Calculated properties

Task: estimate the HSE06 result for Ti_Hf–O_i in m-HfO2 (charge +1, spin 1/2, about C1 symmetry, nucleus: Ti with 7 O at 1.88 to 2.28 Å, part of the defect, 2.96 Å from the atom with the most spin).
Answer: net spin on the atom (in its Voronoi cell) -0.006 electrons, net p spin on the atom (in its PAW sphere) -0.001 electrons and net d spin on the atom (in its PAW sphere) -0.006 electrons

Q: What does HSE06 give for F on C's site next to Mg on Si's site in 4H-SiC [P63mc] (4H polytype, charge 0, spin 1/2, on the hexagonal site of C and the quasi-cubic site of Si, about C1 symmetry, nucleus: Si with 4 C at 1.86 to 1.89 Å, 2.93 Å from the atom with the most spin) (remark: this charge is never the stable one)?
A: The net spin on the atom (in its Voronoi cell) is 0.019 electrons, the net s spin on the atom (in its PAW sphere) is 0.003 electrons, the net p spin on the atom (in its PAW sphere) is 0.004 electrons and the net d spin on the atom (in its PAW sphere) is 0.005 electrons.